Computed values

TASK run on KPb₂Cl₅ [P2₁/c, #14], using the r2SCAN-rVV10 relaxed structure (remark: it relaxed far from the starting structure) finished: theoretical band gap = 5.16 eV; vs experiment: band gap 4.79 eV (monoclinic)
r2SCAN+rVV10 run on chalcopyrite-type ZnGeP₂ finished: lattice constant a = 5.429 Å, lattice constant c = 10.697 Å; vs experiment: a = 5.46, c = 10.76 Å (chalcopyrite)